Calculated properties

YKSO (P2/m) / GGA-PBEsol (remark: doubtful: the cell and its end members may not have kept one structure) / energy relative to the composition-weighted average of KYS2 and KYO2 in their R-3m forms: 143.9 meV per atom